First-principles data

* MoRu6Al5 in Immm: r2SCAN resistivity times mean free path along worst axis 27.3 ×10⁻¹⁶ Ω m²
* SrZnIn in Pnma: r2SCAN colour CIELAB (L*) 82, colour CIELAB (a*) -2, colour CIELAB (b*) 8, colour CIELAB (C*) 8
* trigonal Hf1 O8 P2 Sr1 in P-3: r2SCAN hole mass (in the ab plane) 6.0 m_e, hole mass (along c) 3.4 m_e
* orthorhombic lanthanum magnesium oxide (La3MgO) in Cmmm: r2SCAN+rVV10 width of hyperbolic range 0.00 eV, mean interband ε2 from 800 to 2500 nm 40
* monoclinic lanthanum zinc vanadium oxide (La2ZnVO6) in P21/c: r2SCAN+U shifted to the HSE06 gap refractive index at 589 nm (at 7° from b) 2.19, refractive index at 589 nm (at 13° from a) 2.20, refractive index at 589 nm (at 24° from c) 2.30
* tetragonal intermetallic PdPtCuAu in P4mm: r2SCAN energy of formation -0.10 eV per atom
* Er2Mo3Si4 in P21/c: r2SCAN colour CIELAB (L*) 75, colour CIELAB (a*) 0.00, colour CIELAB (b*) 1, colour CIELAB (C*) 1
* tetragonal rubidium zinc tin selenide (Rb2ZnSnSe4) in I-42m: r2SCAN+rVV10 mean electron mass 0.62 electron masses
* C22H24CuN4O4 in P-1: HSE06 theoretical least direct gap 3.94 eV
* orthorhombic La5 Sb4 Te1 in Immm: r2SCAN+rVV10 absorption of a small sphere in water (400 to 700 nm) 11 μm²/μm³, absorption of a small sphere in water (700 to 1350 nm) 2.8 μm²/μm³
* rhombohedral ordered KI0.375Br0.5Cl0.125 in R-3m: HSE06 theoretical band gap with spin-orbit coupling 4.79 eV
* tetragonal intermetallic SrMgAuSn2 in I-4m2: r2SCAN interband ε2 (3 eV) 13, interband ε2 (5 eV) 5.6
* hexagonal gadolinium iridium bromide (Gd11Ir3Br15) in P63/m: r2SCAN+rVV10 energy of formation -1.74 eV per atom
* monoclinic N1 Se1 Sn1 in P21/c: r2SCAN+rVV10 hole mass (along b) 0.12 m_e, hole mass (along c) 0.14 m_e, hole mass (normal to the bc plane) 34 m_e
* orthorhombic yttrium silver indium sulfide (YAg2InS4) in Imma: r2SCAN mean electron mass 0.30 electron masses
* monoclinic strontium chromium fluoride (SrCrF4) in C2/c: r2SCAN+U net moment 0.67 μB per atom